Calculations on a N substitutional on O next to an Al substitutional on Y in C-type yttria (charge 0, spin 1/2, on the Y site with 6 O at a mean 2.28 Å, about C1 symmetry, nucleus: Y with 5 O at 2.23 to 2.34 Å and 1 N at 2.46 Å, 2.46 Å from the atom with the most spin) with HSE06 (remark: the isotropic part lacks core polarization) yield an isotropic HFCC of ⁸⁹Y of 6.09 MHz and a ⁸⁹Y uniaxial hyperfine constant (A∥ − a_iso)/2 of -0.27 MHz.